First-principles data

[LDA] RuNiSi2 in P21, No. 4, -0.8% biaxial strain in the (100) plane: total energy per atom referenced to zero strain = 1.929 meV atom⁻¹, mean in-plane normal stress in the tension-positive convention = -3.162 GPa